Simulation summary

TiW(0 1 0) (space group Cmmm), d_slab = 4.5 Å | r²SCAN+rVV10 (remark: doubtful: it includes the strain energy of another functional's geometry) | specific surface energy 2.92 J m-2
rutile titanium(IV) oxide(1 0 0), d_slab = 6.9 Å | r2SCAN (remark: doubtful: it includes the strain energy of another functional's geometry) | specific surface energy 1.06 J m-2; vs lab value: TiO2 (rutile, P42/mnm): mean surface energy 2.2 J/m² (surface enthalpy)
δ-AuSn(11-20) (space group P6_3/mmc), d_slab = 6.5 Å | PET-MAD-S 1.6 (machine-learned potential) | specific surface energy 0.73 J m-2
rhombohedral Bi (space group R-3m), (10-11) surface, 7.5 Å film | PBE | specific surface energy 0.24 J m-2; vs lab value: Bi (phase not stated): mean surface energy 0.55 J/m² (523 K)
carobbiite (potassium fluoride), (0 0 1) slab, d_slab = 13.6 Å | PET-MAD-S 1.6+D3(BJ) (machine-learned potential) | specific surface energy 0.34 J m-2
NbAs2 (niobium diarsenide) (space group C2/m), (1 0 0) slab, d_slab = 4.1 Å | rSCAN (remark: doubtful: it includes the strain energy of another functional's geometry) | specific surface energy 1.08 J m-2
Mg2CeLa(1 1 0) (space group Fm-3m), d_slab = 5.4 Å | PBEsol | specific surface energy 0.82 J m-2
NiMoP2(10-10) (space group P6_3/mmc), d_slab = 11.6 Å | PBE | specific surface energy 1.61 J m-2